Simulation summary

The (110) surface of CsKAgSb (Ama2) (10.2 Å film) was studied in PET-OMat-S (machine-learned potential), where its surface energy equals 0.31 J/m².